Computed values

Compound  Space group  System  Theory  Remark  Result
MgCd₄S₂Se₃  Cm, no. 8  Li_Cd (site 2 of 4), 1 in every 12 substituted  r²SCAN  -  a 7.266 Å; length of lattice vector b 4.198 Å; unit-cell parameter c 17.55 Å; mean dopant-site bond length (CN = 4) 2.501 Å; lattice volume change on a per-atom basis -1.415 %
Ag₄Fe₂Sn₂Se₇S  Pm, no. 6  -  TM  not the ground state  magnetic moment per atom 0.5 μ_B/atom